At the HSE06 level, V$_{2}$TaSn (space group Cmcm) shows a lowest Γ-point phonon frequency excluding acoustic modes (imaginary reported as negative) of 61.17 cm⁻¹. At the LDA level, Sc2AlGa (space group Fm-3m) shows a lowest Γ-point phonon frequency excluding acoustic modes (imaginary reported as negative) of 189.6 cm⁻¹. According to HSE06, YScAl$_{4}$ (space group F-43m) has a lowest Γ-point phonon frequency excluding acoustic modes (imaginary reported as negative) of 183.7 cm⁻¹. According to SevenNet-l3i5 (machine-learned potential), Cs$_{2}$NaHgF$_{6}$ (space group Fm-3m) (at 4 GPa) has a lowest Γ-point phonon frequency excluding acoustic modes (imaginary reported as negative) of 61.64 cm⁻¹.